Calculated properties

added Ir atom in a-Y2O3, charge state +1, averaged over the lowest-energy site in each cell; r²SCAN (remark: this method missed its lab check; a learned potential made the glass); shortest interatomic distance from Ir: 2.01 Å
an extra Ir atom in amorphous ZrSiO4, charge -1, mean over cells' lowest sites; r²SCAN (remark: this method missed its lab check; a learned potential made the glass); shortest interatomic distance from Ir: 2.00 Å
added Ir atom in a-Zr2Al2O7, charge state 0, averaged over the lowest-energy site in each cell; r²SCAN (remark: this method missed its lab check; a learned potential made the glass); shortest interatomic distance from Ir: 1.98 Å
excess Ir atom in a SiC:H dielectric with 42% H, charge state 0, averaged over the lowest-energy site in each cell; r²SCAN (remark: this method missed its lab check; the glass is a bond-switching model; charge or spin leaves the guest in some cells); shortest interatomic distance from Ir: 1.97 Å
silicon [Fd-3m, #227], Ir_Si at the perfect screw dislocation, Burgers vector 1/2⟨110⟩, line along ⟨110⟩, core structure: glide set, reconstructed with a double period, one defect per 15.4 Å of line; r²SCAN; distance between iridium and its closest atom in the bulk, charge +1: 2.32 Å; Löwdin atomic charge on Ir in the bulk (q = +1): 0.17 e